Simulation summary

- Hf2N2S in P-3m1, +1.5% strain applied along the [0001] axis: AM05 computed smallest direct gap 1.971 eV